DFT results

## monoclinic GaAl₃B₂P₆ (space group C2, no. 5), Te replacing P (TeP) (next to 2 Al and 2 B), 1 in 18
HSE06 results
remark: doubtful: it includes the strain energy of another functional's geometry
substitution energy E_sub: 1.82 eV

## trigonal Si₃CGe₂ (space group P3m1, no. 156), (112̄0) slab, 3.6 Å film
r²SCAN results
surface energy σ: 0.59 J m-2

## monoclinic RbSbO₂ (space group C2/c, no. 15), (001) slab, 9.3 Å film
r²SCAN+D3(BJ)-ATM results
ionisation energy: 4.52 eV

## tetragonal YRh₂Sn (space group P4/mmm, no. 123), neutral Y-on-Sn antisite (YSn), 32-atom cell, from the pure elements
PET-OMat-S (machine-learned potential) results
defect formation energy: -0.21 eV